[PBEsol] CaPdSn2 (Cmcm), at 4 GPa: V/N = 21.5 Å³ per atom
[LDA] cubic ZnCu3S4 (P-43m): V/N = 16.9 Å³ per atom